Ca4Ag2BiSbS8 (space group C2/m)
functional: TM
remark: doubtful
electron effective mass: 0.34 m_e